DFT results

Formula & Method & Remark & Result \\
\hline
silylation channel of the gas-phase NbBr$_{5}$ + Si$_{2}$Cl$_{6}$ reaction leading to Nb(SiCl$_{3}$)Br$_{4}$ + SiBrCl$_{3}$ & ωB97X-D3(BJ) & an atom bridges the metal and another atom in the product & new Nb–Si bond length in the first product 2.57 Å; Mayer's bond order for the new niobium-silicon bond in the first-listed product 0.92; Hirshfeld charge of Nb in the first product 0.51 e \\
silylation channel of the gas-phase Nb(CH$_{3}$)$_{3}$Cl$_{2}$ + Si$_{2}$H$_{6}$ reaction leading to Nb(SiH$_{3}$)(CH$_{3}$)$_{2}$Cl$_{2}$ + SiH$_{3}$CH$_{3}$ & ωB97X-D3(BJ) & - & new Nb–Si bond length in the first product 2.55 Å; Mayer's bond order for the new niobium-silicon bond in the first-listed product 0.98; Hirshfeld charge of Nb in the first product 0.66 e; Si-C distance (new bond, second product) 1.87 Å; second-product Mayer bond order for the newly created Si–C bond 1.10; Si Hirshfeld charge (product 2) 0.31 e \\